Simulation summary

Within rev-vdW-DF2, a substitutional Hf impurity at the Nb site ($\mathrm{Hf_{Nb}}$) (next to 8 Nb) in Nb$_{3}$Ru in Fm$\bar{3}$m (1/24 substitution) (remark: doubtful: it includes the strain energy of another functional's geometry) is found to have a substitution energy E$_{sub}$ of 0.46 eV.
The neutral Ca vacancy ($\mathrm{V_{Ca}}$) in CaAu$_{3}$Al$_{7}$ in R$\bar{3}$c (44-atom supercell, elemental reference states) was studied in HSE (remark: doubtful: it includes the strain energy of another functional's geometry), where its formation enthalpy equals 3.06 eV.
The neutral O vacancy ($\mathrm{V_{O}}$) (next to 2 Ta) in ordered KTa$_{0.75}$Nb$_{0.25}$O$_{3}$ in Im$\bar{3}$m (40-atom supercell, elemental reference states) was studied in SevenNet-0 (machine-learned potential), where its formation enthalpy equals 5.44 eV.
AuGaTe$_{2}$ in Ibam was studied in rev-vdW-DF2, where its mean atomic volume equals 28.4 Å^3/atom.